Calculated properties

SnSiO₄ in Pmn2₁, No. 31, (100)-oriented surface, 8.9 Å thin film; PBEsol; surface energy σ 1.38 J m⁻²
layered hexagonal aluminum nitride, (101̄0)-oriented surface, 8.6 Å thin film; MS2 (remark: doubtful: it includes the strain energy of another functional's geometry); surface energy σ 2.03 J m⁻²
Ca₂SbCl in P3m1, No. 156, (112̄0)-oriented surface, 9.2 Å thin film; LDA (remark: doubtful: it includes the strain energy of another functional's geometry); surface energy σ 0.58 J m⁻²
titanium monosilicide in Cmmm, No. 65, (100)-oriented surface, 3.6 Å thin film; LDA (remark: doubtful: it includes the strain energy of another functional's geometry); surface energy σ 2.02 J m⁻²
Cu₂TlSe₂ in I4/mmm, No. 139, (100)-oriented surface, 7.6 Å thin film; PBE (remark: doubtful: it includes the strain energy of another functional's geometry); surface energy σ 0.32 J m⁻²
TiCoSi in Pnma, (001) surface, 13.8 Å film; PBEsol (remark: doubtful: it includes the strain energy of another functional's geometry); surface energy σ 2.98 J m⁻²
Sc₅InN₆ in C2/m, No. 12, (100)-oriented surface, 9.6 Å thin film; SevenNet-l3i5 (machine-learned potential); surface energy σ 2.43 J m⁻²
AgIn in P6̄m2, No. 187, (112̄0)-oriented surface, 9.5 Å thin film; PET-MAD-S 1.6 (machine-learned potential); surface energy σ 0.52 J m⁻²
SiGeO4 in C2221, (110) surface, 5.0 Å film; PBEsol (remark: doubtful: the cells may differ in a second way, such as a distortion that only some of them made, so their differences needn't come from the stated change); surface energy σ 0.57 J m⁻²
ZrTiGe₂Si₂ in C2, No. 5, (100)-oriented surface, 6.6 Å thin film; PBE; surface energy σ 1.50 J m⁻²
Al₃Ag in Pm3̄m, No. 221, (111)-oriented surface, 14.1 Å thin film; WC (remark: doubtful: it includes the strain energy of another functional's geometry); surface energy σ 0.79 J m⁻²
TiWAsP in Imm2, (010) surface, 5.0 Å film; PBEsol; surface energy σ 2.44 J m⁻²
MoGeSi in C2/m, (110) surface, 9.0 Å film; MACE-MPA-0 (machine-learned potential); surface energy σ 1.87 J m⁻²
TiMoGe₂ in P6̄m2, No. 187, (010)-oriented surface, 6.1 Å thin film; PBE; surface energy σ 1.60 J m⁻²
Ta₂MoSi₆ in C222, No. 21, (001)-oriented surface, 6.5 Å thin film; PBEsol; surface energy σ 2.54 J m⁻²
L21 CrFe₂Al, (110)-oriented surface, 4.0 Å thin film; MACE-MPA-0 (machine-learned potential); surface energy σ 2.06 J m⁻²